Calculated properties

SOGGA predicts that Ba4Co4Si3Ge [I4mm] (remark: doubtful: it includes the strain energy of another functional's geometry) has an energy of mixing from BaCoSi and BaCoGe in the P4/nmm structure of 0.356 meV/atom.